Compound & Space group & System & Theory & Result & observed \\
\hline
Li1 Mo1 Na1 O4 & Cmcm & - & DFT (r2SCAN) & volume 13.4 Å³ per atom & - \\
B2 Ho1 Si1 W1 & P2$_1$/m & - & DFT (r2SCAN) & volume 12.9 Å³ per atom & - \\
Ba2Pd2Cd & Immm & (112) surface & DFT (r2SCAN) & work function 2.40 eV & - \\
Ge2 Th3 & P4/mbm & - & DFT (r2SCAN) & density 10.50 g/cm³; energy above competing phases -4 meV/atom; cohesive energy 5.87 eV/atom; states at Fermi level 0.83 per eV per atom & density 10.48 g/cm³ (tetragonal) \\